Simulation summary

At the r2SCAN+rVV10 level, C3H9Cl4SSb (space group C2/c) shows an elastic constant C44 of 8.9 GPa, an elastic constant C55 of 6.9 GPa, an elastic constant C66 of 10.3 GPa, an elastic constant C15 of 2.2 GPa, an elastic constant C25 of -0.8 GPa and an elastic constant C35 of -0.6 GPa.